DFT results

According to r2SCAN+rVV10, Tl2Ag2TiSe4 (space group C222) has a calculated min. direct gap (incl. SOC) of 1.67 eV.
At the DFT (r2SCAN) level, Sc4Zn2Ga5 (space group P2/m) shows an imaginary part of the dielectric constant due to interband transitions at 0.5 eV of 94, an imaginary part of the dielectric constant due to interband transitions at 0.75 eV of 52, an imaginary part of the dielectric constant due to interband transitions at 1 eV of 29, an imaginary part of the dielectric constant due to interband transitions at 1.25 eV of 19, an imaginary part of the dielectric constant due to interband transitions at 1.5 eV of 17 and an imaginary part of the dielectric constant due to interband transitions at 2 eV of 16.
At the DFT (r2SCAN) level, BaEr2O4 (space group Pnma) shows a K/G of 1.94, a longitudinal acoustic velocity of 5.17 km/s, a shear wave velocity of 2.86 km/s, an average elastic wave velocity v_m of 3.18 km/s, a Debye characteristic temperature of 383 K and a lower limit of lattice thermal conductivity of 0.99 W/(m K).
According to r2SCAN+U+rVV10, BaMnCl6 (space group C2/c) has a Curie temperature (Tc) of 11 K, a mean-field ordering temperature of 16 K, a Weiss temperature θ_W of 16 K, an energy width of the spin-wave spectrum of 5.4 meV, a spin-wave exchange stiffness D of 17 meV Å² and an exchange stiffness of 0.10 pJ/m.
According to DFT (r2SCAN), Y3Pd7 (space group C2/m) has an yttrium 4d occupation number per atom of 2.0, a centroid of the occupied Y 4d PDOS (E_F = 0) of -2.90 eV, a palladium 4d occupation number per atom of 9.3 and a centroid of the occupied Pd 4d PDOS (E_F = 0) of -3.01 eV.
At the r2SCAN+rVV10 level, PdB2S4O16 (space group P-1) shows an effective electron mass at 11° to the b* axis of 43 m₀.
At the DFT (r2SCAN) level, ScZrPd2 (space group P4/mmm) (remark: metallic, and in good metals electrons carry most of the heat) shows a K/G of 4.48, a longitudinal acoustic velocity of 4.60 km/s, a shear wave velocity of 1.91 km/s, an average elastic wave velocity v_m of 2.16 km/s, a Debye characteristic temperature of 244 K and a lower limit of lattice thermal conductivity of 0.68 W/(m K).
According to DFT (r2SCAN), Ba3CaPt2O9 (space group P-3m1) has a bare plasma frequency ω_pl of 1.33 eV, an RMS Fermi velocity of 1.37 ×10⁵ m/s, a ρλ of 40.4 ×10⁻¹⁶ Ω m², a plasma frequency along the direction where it is lowest of 1.25 eV, a Drude plasma energy (maximum over directions) of 1.48 eV and a resistivity–mean free path product along the best axis of 31.3 ×10⁻¹⁶ Ω m².
At the hybrid DFT (HSE06) level, Sr8CoFe7O24 (space group Pm-3m) shows a max abs(m) in Fe atomic spheres of 3.55 μ_B and a max abs(m) in Co atomic spheres of 2.90 μ_B.
According to DFT (r2SCAN), Mo2Al8Si (space group C2/m) has a ρ × λ (worst axis) of 27.8 ×10⁻¹⁶ Ω m².
At the DFT (r2SCAN) level, CrPN3 (space group Amm2) shows a principal EFG component V_zz at the Cr site of 11.9 ×10²¹ V/m², an EFG asymmetry parameter η at the Cr site of 0.56, an absolute value of the nuclear quadrupole coupling constant of chromium of 43.1 MHz, a highest-frequency Cr NQR line of 22.6 MHz, a principal EFG component V_zz at the P site of -4.26 ×10²¹ V/m² and an EFG asymmetry parameter η at the P site of 0.44.
At the r2SCAN shifted to the HSE06 gap level, Pb2PtO4 (space group Pbam) shows a static refractive index n(0) of 2.50, a high-frequency relative permittivity of 6.24, a refractive index n (λ = 589 nm) of 2.75, a long-wavelength birefringence of 0.141, a birefringence at 589 nm of 0.143 and a direct absorption edge (α = 1 μm⁻¹) of 2.13 eV.
At the DFT (r2SCAN) level, Co5Al4Si (space group P4/mmm) shows a ρ × λ (worst axis) of 20.9 ×10⁻¹⁶ Ω m² and a spin polarization of the current of 30 %.
At the r2SCAN+rVV10 level, Y8GaTe4S3 (space group R-3m) shows an imaginary part of the dielectric constant due to interband transitions at 3 eV of 5.4 and an imaginary part of the dielectric constant due to interband transitions at 5 eV of 7.9.
At the DFT (r2SCAN) level, ZnGe2P (space group Pmm2) shows a principal EFG component V_zz at the Zn site of 7.51 ×10²¹ V/m², an EFG asymmetry parameter η at the Zn site of 0.21, an absolute value of the nuclear quadrupole coupling constant of zinc of 22.2 MHz, a highest-frequency Zn NQR line of 6.59 MHz, a principal EFG component V_zz at the P site of -5.31 ×10²¹ V/m² and an EFG asymmetry parameter η at the P site of 0.41.
At the r2SCAN+rVV10 level, Co2MnTe6 (space group C2/m) shows a DOS(E_F) (with SOC) of 0.35 per eV per atom.
According to DFT (r2SCAN), Sr3Ag2Ge4 (space group C2/m) has an imaginary part of the dielectric constant due to interband transitions at 0.5 eV of 19, an imaginary part of the dielectric constant due to interband transitions at 0.75 eV of 16, an imaginary part of the dielectric constant due to interband transitions at 1 eV of 19, an imaginary part of the dielectric constant due to interband transitions at 1.25 eV of 12, an imaginary part of the dielectric constant due to interband transitions at 1.5 eV of 13 and an imaginary part of the dielectric constant due to interband transitions at 2 eV of 12.
At the DFT (r2SCAN) level, HfPtCu (space group I4mm) shows a bulk modulus of 181 GPa.
At the DFT (r2SCAN) level, Mg6CdIn (space group P-6m2) shows a spectral width of the hyperbolic regime of 0.00 eV and a mean imaginary part of the interband dielectric function from 800 to 2500 nm of 78.
At the DFT (r2SCAN) level, Mg2Zr2Pt3 (space group R3m) shows a bare plasma frequency ω_pl of 1.44 eV, an RMS Fermi velocity of 3.65 ×10⁵ m/s, a ρλ of 89.5 ×10⁻¹⁶ Ω m², a plasma frequency along the direction where it is lowest of 1.40 eV, a Drude plasma energy (maximum over directions) of 1.52 eV and a resistivity–mean free path product along the best axis of 80.9 ×10⁻¹⁶ Ω m².
According to DFT (r2SCAN), La2Pt4InSi3 (space group P-4m2) has an unscreened free-electron (Drude) plasma energy of 4.33 eV, a smallest principal Drude plasma energy ħω_p of 2.28 eV, a first (lowest) plasmon energy of 14.76 eV, a localized surface plasmon resonance quality factor −ε_1/ε_2 at 633 nm of 0.22, a solar absorptivity of the opaque material of 42 % and a daylight transmission at 10 nm thickness of 36 %.
According to DFT (r2SCAN), Sr2Mg4GaSn3 (space group P-4m2) has a ΔH_f of -0.46 eV per atom.
According to r2SCAN+rVV10, Au5Bi2Sb2 (space group C2/m) has an imaginary part of the dielectric constant due to interband transitions at 0.5 eV of 101, an imaginary part of the dielectric constant due to interband transitions at 0.75 eV of 64, an imaginary part of the dielectric constant due to interband transitions at 1 eV of 54, an imaginary part of the dielectric constant due to interband transitions at 1.25 eV of 54, an imaginary part of the dielectric constant due to interband transitions at 1.5 eV of 37 and an imaginary part of the dielectric constant due to interband transitions at 2 eV of 22.
According to DFT (r2SCAN), Sr2CuNpO6 (space group C2/m) has a conduction-band effective mass along b of 2.8 m₀ and an electron effective mass along c of 5.0 m₀.